{"formula": "BaZrWN4", "sg": "P21/m, No. 11", "case": "(100) face, 10.9 Å thick film", "xc": "HSE06", "mean NN distance [angstrom]": 1.979, "extent of the slab's atomic coordinates along the surface normal [angstrom]": 10.19, "smallest interatomic separation [angstrom]": 1.799}
{"formula": "Pd6CuGa", "sg": "P4/mmm, No. 123", "case": "neutral Vac_Pd defect (site 1 of 2), 32-site supercell", "xc": "r2SCAN", "average outward displacement of the defect's nearest neighbors [angstrom]": -0.050, "largest displacement magnitude among host-lattice atoms [angstrom]": 0.086}
{"formula": "ordered Ba1.5Ca0.5AuO2Cl", "sg": "Pm, No. 6", "xc": "r2SCAN", "effective mass of electrons [m_e]": 0.69}
{"formula": "NdPt2", "sg": "Fd-3m, No. 227", "case": "Gd_Nd defect, site fraction 1/8", "xc": "PBEsol", "DOS near EF (about ±0.4 eV) [states/eV per atom]": 2.189, "spin polarization near EF [%]": 73.48, "net μ_spin per cell [Bohr magnetons]": 29.88, "highest spin moment of any atom [Bohr magnetons]": 7.002}